Q: What does PBEsol+DMFT give for MnCoPt₂Ni₂(001) surface (P2/m) (film thickness 12.7 Å)?
A: The max. long-lived d moment (PM state) is 3.792 μ_B and the largest instantaneous d-electron local moment is 3.911 μ_B.

Q: What does PBEsol+DMFT give for a Zn-on-Mn substitution in TiMnRuSn (F4̄3m) (sublattice concentration 1/8)?
A: The max. long-lived d moment (PM state) is 2.736 μ_B and the largest instantaneous d-electron local moment is 3.066 μ_B.

Task: estimate the PBEsol+DMFT result for a neutral Pd vacancy defect in Zr₆PdIn (Pm3̄) (32 atoms per supercell).
Answer: max. long-lived d moment (PM state) 0.020 μ_B and largest instantaneous d-electron local moment 0.840 μ_B

Q: What does PBEsol+DMFT give for Mn₃N₂ (P4/mmm)?
A: The max. long-lived d moment (PM state) is 4.194 μ_B and the largest instantaneous d-electron local moment is 4.300 μ_B.

Task: estimate the PBEsol+DMFT result for a (100) thin film of Co₂Ge (approximately 7 Å thick).
Answer: max. long-lived d moment (PM state) 0.945 μ_B, largest instantaneous d-electron local moment 1.581 μ_B and effective mass enhancement 2.093

Task: estimate the PBEsol+DMFT result for Mg substituting for Sn in MnCo2Sn (Fm-3m) (1 in 8).
Answer: max. long-lived d moment (PM state) 3.566 μ_B and largest instantaneous d-electron local moment 3.711 μ_B

Task: estimate the PBEsol+DMFT result for a vanadium-on-Co substitution in CsCl-type CoSi (sublattice concentration 1/16).
Answer: max. long-lived d moment (PM state) 0.400 μ_B and largest instantaneous d-electron local moment 1.755 μ_B

Q: What does PBEsol+DMFT give for Ti₂GaC MAX phase?
A: The max. long-lived d moment (PM state) is 0.090 μ_B and the largest instantaneous d-electron local moment is 1.550 μ_B.

Q: What does PBEsol+DMFT give for the (001) surface of TlFeBr3 (Pnma) (15.1 Å film)?
A: The max. long-lived d moment (PM state) is 3.883 μ_B and the largest instantaneous d-electron local moment is 3.899 μ_B.

Q: What does PBEsol+DMFT give for the (001) surface of TiMnSb (P4/nmm) (12.1 Å film)?
A: The max. long-lived d moment (PM state) is 0.287 μ_B, the largest instantaneous d-electron local moment is 1.971 μ_B and the effective mass enhancement is 1.334.

Q: What does PBEsol+DMFT give for Pb substituting for Ni in LaNiO3 (R-3c) (1 in 8)?
A: The max. long-lived d moment (PM state) is 1.058 μ_B and the largest instantaneous d-electron local moment is 1.516 μ_B.

Q: What does PBEsol+DMFT give for a Cr-on-Nb substitution in Nb₂MoCo (Fm3̄m) (sublattice concentration 1/16)?
A: The max. long-lived d moment (PM state) is 2.371 μ_B and the largest instantaneous d-electron local moment is 2.990 μ_B.